A (101)-oriented surface of Bi₂O₂Se (I4/mmm) (slab thickness = 7.5 Å) was studied in MACE-MPA-0+D3(BJ) (machine-learned potential), where its E_surf equals 0.69 J m⁻².

Within DFT-r2SCAN, a (111)-oriented surface of HgPt₃ (Pm3̄m) (slab thickness = 6.9 Å) is found to have a N(E) within ~0.2 eV of EF of 1.030 states/eV per atom.

Within RPBE, a (001)-oriented surface of rock-salt SbSc (Fm3̄m) (slab thickness = 14.7 Å) (remark: doubtful: it includes the strain energy of another functional's geometry) is found to have an E_surf of 0.41 J m⁻².

Within DFT-HSE06, a neutral S-on-Au antisite (site 1 of 2) in Au₂S₃Sn (Cc) (36 atoms per supercell) is found to have a theoretical HOMO-LUMO energy gap ΔEHL of 0.946 eV, a net spin magnetic moment per cell of 1 μB and a max. atomic spin moment ms of 0.224 μB.

Within AM05, anti-NiAs-type NNb is found to have a N(E) within ~0.4 eV of EF of 0.219 states/eV per atom.

Ge at the As position in a sheet of AsBrTa (dopant: Ge, 25%) was studied in DFT-PBE (remark: doubtful), where its work function equals 3.49 eV.

P at the C position in CSi₅ (C2/m) (site fraction 1/6) was studied in DFT-PBE, where its a-axis length equals 6.257 Å, its b equals 10.98 Å, its c-axis lattice parameter equals 6.217 Å, its average distance from the impurity site to its closest neighbour equals 1.941 Å and its ΔV/V (per-atom volumes) equals 3.009 %.

Within PET-OMat-S+D3(BJ) (machine-learned potential), Sb substituting for Zr in ZrO2 (P42/nmc) (1 in 8) is found to have a ΔE_sub of 7.23 eV.

A sheet of BeSiCTe (R3m) (1 layer) was studied in DFT (LDA), where its N(E) within ~0.2 eV of EF equals 0.194 states/eV per atom.

A neutral Mg vacancy in MgO (Fm-3m) (32-atom cell) was studied in AM05 (remark: doubtful: the moment doesn't fit the electron count, so bands are partly filled on this k-mesh), where its theoretical width of the largest electronic gap close to EF equals 4.842 eV and its theoretical HOMO-LUMO energy gap ΔEHL equals 0.000 eV. In the lab, undoped MgO (Fm-3m) shows a band gap of 7.77 eV.

Within DFT-PBE, a (001)-oriented surface of La₂O₆S (C2/c) (slab thickness = 16.1 Å) is found to have a theoretical direct gap Eg,dir of 3.981 eV. In experiments on bulk La2O6S (monoclinic, C2/c), the band gap is 5.3 eV.

Within DFT (LDA), the (010) surface of In3PSb2 (Imm2) (20.1 Å film) is found to have an electron affinity χ of 4.56 eV.

Within DFT-PBE, a (112̄0)-oriented surface of SiSn (P3m1) (slab thickness 8.5 Å, H-passivated) is found to have an ionization potential of 4.57 eV.

A two-dimensional structure of SSb₂Te₂ was studied in PBE+D3(BJ), where its electron affinity χ equals 4.23 eV.

Within DFT-PBE, Ta at the Nb position in CNNbW (P3m1) (dopant: Ta, 25%) is found to have a N(E) within ~0.4 eV of EF of 0.261 states/eV per atom.

A neutral Ca-site vacancy in cubic Laves phase CaPt₂ (24 atoms per supercell) was studied in DFT-PBEsol, where its N(E) within ~0.4 eV of EF equals 0.543 states/eV per atom.

Within PBEsol+D3, Sb at the Si position in GeMg₂N₄Si (P2₁) (site fraction 1/4) (remark: doubtful: it includes the strain energy of another functional's geometry) is found to have a ΔE_sub of 6.39 eV.

Within PBE+D3(BJ), a sheet of Ni3TeP3Cl3 (R3) (1 layer) is found to have a mean distance to the closest neighbouring atom of 2.248 Å, a thickness between the outermost atoms of 4.491 Å and an a-axis length of 5.772 Å.

AgCo (P6̄m2) was studied in PET-OMat-S (machine-learned potential), where its lowest zone-center optical phonon frequency (negative if imaginary) equals 84.71 cm-1.

Na at the Pb position in cubic F₂Pb (site fraction 1/8) was studied in DFT-PBE, where its net spin magnetic moment per cell equals 0.953 μB and its max. atomic spin moment ms equals 0.041 μB.

A (100)-oriented surface of Ruddlesden–Popper KLaO₄Ti (slab thickness = 7.6 Å) was studied in DFT-PBEsol, where its E_surf equals 0.84 J m⁻².

The (10-10) surface of wurtzite MgTe (P63mc) (11.9 Å film) was studied in r2SCAN+D4, where its electron affinity χ equals 2.96 eV.

O₅S₃Sn₄ (P1) was studied in DFT-PBE, where its average distance from S to its 3 nearest neighbors equals 2.545 Å.

Within DFT-PBE, a (100)-oriented surface of AlAsCr₂ (P2₁) (slab thickness = 4.7 Å) is found to have a N(E) within ~0.2 eV of EF of 0.621 states/eV per atom and a max. atomic spin moment ms of 0.000 μB.

Within DFT-PBE, Co substituting for Mn in MnFeNi2 (P4/mmm) (25% Co) (remark: doubtful) is found to have an a-axis length of 3.623 Å, a c-axis lattice parameter of 3.527 Å, a mean dopant–neighbour distance over the 12 closest atoms of 2.513 Å and a ΔV/V (per-atom volumes) of 1.401 %.

Within DFT-PBE, a neutral O vacancy (site 8 of 8) in ZrTi3O8 (P1) (24-atom cell, from the pure elements) is found to have a defect formation energy of 5.25 eV.

O at the N position (next to 3 Hf, 2 Ti and 1 Zr) in Hf₂N₄TiZr (P2/m) (dopant: O, 25%) was studied in DFT-PBEsol, where its N(E) within ~0.4 eV of EF equals 0.355 states/eV per atom.

Within DFT-r2SCAN, Se at the P position in AsPTa₂ (Imm2) (site fraction 1/9) (remark: doubtful: the average over energy may be far from the value at the Fermi level itself, and can even change the other way) is found to have a N(E) within ~0.4 eV of EF of 0.198 states/eV per atom.

CoFe (P6̄m2) was studied in DFT-PBE (remark: doubtful), where its formation energy equals 0.15 eV atom⁻¹.

Within DFT-PBE, a (0001)-oriented surface of Ag₂Li (P3̄m1) (slab thickness = 20.6 Å) is found to have a N(E) within ~0.2 eV of EF of 0.286 states/eV per atom.

Within PBEsol+D3, a neutral Al vacancy (site 2 of 2) in InAl2Sb3 (P3m1) (24-atom cell, from the pure elements) (remark: doubtful: it includes the strain energy of another functional's geometry) is found to have a defect formation energy of 2.41 eV.

A (010)-oriented surface of CaGaPt (Pnma) (slab thickness = 4.4 Å) was studied in DFT-r2SCAN, where its mean distance to the closest neighbouring atom equals 2.572 Å, its separation of the film's two opposite outermost atomic planes equals 2.573 Å and its closest atom–atom distance equals 2.412 Å.